Calculated properties

Within GGA-PBEsol, CoPdPt6Ni6 (space group Cm, monoclinic) is found to have a ΔEf of 0.01 eV atom⁻¹. Ru3Ir4Co (space group Amm2, orthorhombic) was studied in GGA-PBEsol, where its ΔEf equals 0.02 eV atom⁻¹. Within SevenNet-l3i5 (machine-learned potential), Li4RuO4 (space group I4/m, tetragonal) is found to have a ΔEf of -1.54 eV atom⁻¹. Within GGA-PBEsol, GdNi2P2 (space group I4/mmm, tetragonal) is found to have a ΔEf of -1.13 eV atom⁻¹.